Calculated properties

Compound	Symmetry	Theory	Result
TiGeSi	Fdd2, orthorhombic	DFT (r2SCAN)	minimum germanium–silicon bond distance d_min 2.57 angstrom; minimum titanium–silicon bond distance d_min 2.58 angstrom
LaTaRu2	P4/mmm, tetragonal	DFT (r2SCAN)	minimum tantalum–ruthenium bond distance d_min 2.69 angstrom; minimum lanthanum–ruthenium bond distance d_min 3.16 angstrom
La3Co2Zn4	C2/m, monoclinic	DFT (r2SCAN)	minimum cobalt–zinc bond distance d_min 2.48 angstrom; minimum lanthanum–cobalt bond distance d_min 3.09 angstrom; minimum lanthanum–zinc bond distance d_min 3.11 angstrom
Gd2YIrAu2In3	Amm2	DFT (r2SCAN)	minimum iridium–indium bond distance d_min 2.78 angstrom; minimum gold–indium bond distance d_min 2.91 angstrom; minimum gadolinium–iridium bond distance d_min 3.04 angstrom; minimum yttrium–iridium bond distance d_min 3.07 angstrom
SrCuSn2Se4	Cmcm, orthorhombic	r²SCAN+rVV10	minimum copper–selenium bond distance d_min 2.42 angstrom; minimum tin–selenium bond distance d_min 2.85 angstrom; minimum strontium–selenium bond distance d_min 3.12 angstrom
Ba2Cu2RhO6	C2/m, monoclinic	r²SCAN+U	minimum copper–oxygen bond distance d_min 1.84 angstrom; minimum rhodium–oxygen bond distance d_min 1.96 angstrom; minimum barium–oxygen bond distance d_min 2.66 angstrom
Mn3Co2	R-3m, rhombohedral	DFT (r2SCAN)	minimum manganese–cobalt bond distance d_min 2.47 angstrom
Sr2AuZn4Ge3	P-4m2, tetragonal	DFT (r2SCAN)	minimum zinc–germanium bond distance d_min 2.50 angstrom; minimum gold–zinc bond distance d_min 2.60 angstrom; minimum strontium–germanium bond distance d_min 3.30 angstrom
C8H18Cl2N2PtS2	P-1	r²SCAN+rVV10	minimum nitrogen–hydrogen bond distance d_min 1.02 angstrom; minimum hydrogen–carbon bond distance d_min 1.09 angstrom; minimum nitrogen–carbon bond distance d_min 1.29 angstrom; minimum carbon–sulfur bond distance d_min 1.73 angstrom; minimum nitrogen–platinum bond distance d_min 2.00 angstrom; minimum platinum–chlorine bond distance d_min 2.32 angstrom
MgPdZnGa2	P2_1/m, monoclinic	DFT (r2SCAN)	minimum palladium–gallium bond distance d_min 2.52 angstrom; minimum zinc–gallium bond distance d_min 2.54 angstrom; minimum magnesium–palladium bond distance d_min 2.67 angstrom
CsCl-type ZrPd	-	DFT (r2SCAN)	minimum zirconium–palladium bond distance d_min 2.89 angstrom
BaCeAuSe2S	Cmcm	r²SCAN+rVV10	minimum gold–sulfur bond distance d_min 2.59 angstrom; minimum gold–selenium bond distance d_min 2.61 angstrom; minimum cerium–sulfur bond distance d_min 2.87 angstrom; minimum barium–sulfur bond distance d_min 3.16 angstrom
CsAuGa2	Cmcm, orthorhombic	DFT (r2SCAN)	minimum gold–gallium bond distance d_min 2.63 angstrom; minimum cesium–gold bond distance d_min 3.71 angstrom
BaCa4Rh	C2/c, monoclinic	DFT (r2SCAN)	minimum calcium–rhodium bond distance d_min 2.75 angstrom; minimum barium–calcium bond distance d_min 4.04 angstrom
La3AlSi2	Pnma	DFT (r2SCAN)	minimum aluminum–silicon bond distance d_min 2.52 angstrom; minimum lanthanum–aluminum bond distance d_min 3.14 angstrom; minimum lanthanum–silicon bond distance d_min 3.14 angstrom
SrPtAg	P2_1/c, monoclinic	DFT (r2SCAN)	shortest Pt–Pt bond length 2.62 angstrom; minimum platinum–silver bond distance d_min 2.75 angstrom; minimum strontium–platinum bond distance d_min 3.04 angstrom